Simulation summary

[r²SCAN] GePO3N (space group #1): magnetization M = 0.0 μ_B/atom
[r²SCAN+rVV10] HfSn2S4 (space group #55): volume = 26 Å³ per atom
[r²SCAN] MgAu2O4 (space group #88): D_calc = 9.66 g/cc, decomposition energy (negative if stable) = -17 meV atom⁻¹, energy of cohesion = 3.81 eV atom⁻¹
[r²SCAN, for the best-conducting or the mean polarisation] Y6FeSb2 (space group #189), wavelength: 555, thickness: 10 (remark: above a zero of ε1 at 0.35 eV that is too damped to count): lowest plasmon resonance energy (max-conductivity or avg. polarization) = 13.88 eV
[r²SCAN+rVV10] CsRu(CN)3 (space group #225): D_calc = 3.72 g/cc, decomposition energy (negative if stable) = -46 meV atom⁻¹, energy of cohesion = 5.88 eV atom⁻¹
[Boltzmann equation in the hybrid HSE06] CaFeSn(PO4)3 (space group #161) (remark: without scattering by spins): ratio of maximum to minimum directional lattice thermal conductivity at 300 K from the Boltzmann transport equation with HSE06 = 1.18, HSE06 lattice thermal conductivity along the least conductive direction at 300 K = 2.20 W m-1 K-1, mean phonon thermal conductivity at 300 K from Boltzmann transport with the HSE06 hybrid functional = 2.43 W m-1 K-1
[HSE] InO(NO3) (space group P2/c): assured electron DOS mass mde calculated with the HSE06 hybrid functional = 0.67 mₑ, minimum direct CB1–CB2 splitting near the CBM (HSE06, up to 5 eV) = 1.70 eV, limited conduction-band DOS effective mass from HSE06 = 0.62 mₑ
[r²SCAN+rVV10] ordered Hg0.5Zn0.5Te (space group #122): shear modulus G = 19 GPa, elastic modulus = 49 GPa
[r²SCAN] MgSnP2 (space group P-4m2), temperature: 300: phonon thermal conductivity κph in the direction where it is highest, from the Boltzmann equation with r2SCAN at 300 K = 31.03 W m-1 K-1, Tr(κL)/3 of the isotopically pure material at 300 K (BTE, r2SCAN functional) = 30.25 W m-1 K-1, Γ_4ph/Γ_total of heat-carrying phonons at 300 K (r2SCAN, BTE) = 8.5 %, mean free path above which phonons carry half of the heat at 300 K (Boltzmann transport, r²SCAN) = 200.5 nm, BTE-calculated LTC along the a axis at 300 K using r2SCAN = 31.03 W m-1 K-1, κph(300 K) parallel to b from the Peierls–Boltzmann equation at the r²SCAN level = 31.03 W m-1 K-1
[r²SCAN+U] Ge2VO6 (space group P42/mnm): D_calc = 5.69 g/cc, decomposition energy (negative if stable) = -5 meV atom⁻¹
[r²SCAN] Ag2BeGeS4 (space group #82): D_calc = 4.47 g/cc, decomposition energy (negative if stable) = -2 meV atom⁻¹, energy of cohesion = 3.69 eV atom⁻¹
[HSE] Ag2Zn2ThSiO4(AsO4)2 (space group C2/c): theoretical energy gap = 3.3 eV
[r²SCAN+rVV10] PtSiS (space group #146): magnetization M = 0.0 μ_B/atom
[HSE] Y4CoSc3W4O24 (space group #1): theoretical minimum vertical gap between the valence and conduction bands = 3.51 eV, theoretical Eg^SOC = 3.50 eV
[r²SCAN's bands fitted to HSE06's (with spin-orbit coupling)] BaLa2ZnTe5 (space group #140), temperature: 900, bands: hse06, carriers: electrons, doping: 19: band-gap energy of the bands employed, from HSE06 with spin-orbit coupling (SOC) = 0.77 eV
[r²SCAN] NaBiSe2 (space group R-3m): D_calc = 6.02 g/cc, decomposition energy (negative if stable) = -74 meV atom⁻¹, energy of cohesion = 2.96 eV atom⁻¹ [expt.: NaBiSe2 (NaCl type, disordered cations, Fm-3m): density 6.4 g/cm³ (powder, pycnometer)]